Simulation summary

At the r2SCAN+U+rVV10 level, CuAu2F8 [P-1] shows a minimum Cu–F interatomic distance of 1.87 Å and a minimum Au–F interatomic distance of 1.91 Å. At the DFT-r2SCAN level, HfIrZn [Cmcm] shows an imaginary part of the interband dielectric function at 3 eV of 11 and an imaginary part of the interband dielectric function at 5 eV of 12. According to DFT-HSE06, trigonal Tl₃Zn₂SnF₉ [P3̄m1, #164] has a calculated direct gap E_g^dir of 3.90 eV, a calculated electronic band gap E_g with SOC included of 3.68 eV and a calculated minimum direct band gap with spin-orbit coupling of 3.68 eV. At the DFT-r2SCAN level, hexagonal Zr₆TiSb₂ [P6̄2m, #189] shows a 5p orbital population per Sb atom (occupied states) of 3.7 and a mean energy of the filled antimony 5p states measured from the Fermi level of -3.65 eV. According to r2SCAN+U, trigonal RbTlPuF₆ [P3̄1c, #163] has a magnetization M of 0.44 μB/atom. At the DFT-r2SCAN level, monoclinic Li₄GaRuO₆ [C2, #5] shows a hole eff. mass (b direction) of 2.9 m_0, a hole effective mass at 14° from the a axis of 6.5 m_0 and a m* of holes at 14° from the normal to (001) of 9.7 m_0. According to r2SCAN+rVV10, CsBi2Br7 [P-1] has a Cs-site V_zz of 1.28 ×10²¹ V/m², an electric field gradient asymmetry η at the cesium nucleus of 0.84, a size of the Cs NMR quadrupolar coupling C_Q of 0.106 MHz and a highest Cs NQR frequency of 0.021 MHz. According to DFT-r2SCAN, Y2Pt [Cmc21] has a Bader partial charge averaged over Y sites of 1.33 e and a Bader partial charge averaged over Pt sites of -2.65 e. At the DFT-r2SCAN level, orthorhombic CmWN₃ [Ama2, #40] shows a number of electrons in occupied 6d states per curium atom of 1.3, a centre of the filled Cm 6d band with respect to the valence band maximum of -2.98 eV, a number of electrons in occupied 5f states per curium atom of 7.1, a centre of the filled Cm 5f band with respect to the valence band maximum of -1.68 eV, a 5d orbital population per W atom (occupied states) of 3.4 and a band center ε_5d − E_VBM of occupied W states of -4.03 eV. According to DFT-r2SCAN, orthorhombic HoAlO₃ has a m_e* along a of 1.2 m_0, a m_e* along b of 1.9 m_0 and an electron effective mass along [001] of 2.7 m_0. According to DFT-r2SCAN, orthorhombic ScRhAgAu [Pmmm, #47] has a ΔE_f of -0.59 eV per atom. At the DFT-r2SCAN level, monoclinic V₉Mn₂ [C2/m, #12] shows an average volume per atom of 12.6 Å^3/atom. According to DFT-r2SCAN, Co3Au2Ga8 [Cmmm] has a ΔE_f of -0.17 eV per atom. At the DFT-r2SCAN level, tetragonal TiVAg [I4/mmm, #139] shows a Ti-site V_zz of 0.27 ×10²¹ V/m², an electric field gradient asymmetry η at the titanium nucleus of 0.00, a size of the Ti NMR quadrupolar coupling C_Q of 1.60 MHz, a highest Ti NQR frequency of 0.342 MHz, a V-site V_zz of 3.91 ×10²¹ V/m² and an electric field gradient asymmetry η at the vanadium nucleus of 0.00. At the r2SCAN shifted to the HSE06 gap level, monoclinic Ba₂PbThO₆ [P2₁/c, #14] shows a zero-frequency electronic refractive index of 2.05, a clamped-ion dielectric permittivity ε(∞) of 4.20, a n(589 nm) of 2.10, a long-wavelength birefringence of 0.017, an optical anisotropy Δn (589 nm) of 0.018 and a reciprocal dispersive power of 25. According to DFT-r2SCAN, monoclinic Li₃LaPu₂S₆ [C2/m, #12] has a minimum Li–S interatomic distance of 2.67 Å, a minimum Pu–S interatomic distance of 2.80 Å and a minimum La–S interatomic distance of 2.87 Å.